crystal & symmetry & case & method & remark & isotropic ⁸⁹Y hyperfine coupling a [MHz] & axial ⁸⁹Y hyperfine coupling b (A∥ = a + 2b) [MHz] \\
\hline
cubic yttrium oxide & No. 206 & v_Y, charge 0, spin 1/2, on the Y site with 6 O at a mean 2.28 Å, about C2 symmetry, nucleus: Y with 6 O at 2.19 to 2.61 Å, 2.61 Å from the atom with the most spin, mean of 2 alike & HSE06 & the isotropic part lacks core polarization & 1.37 & -0.22 \\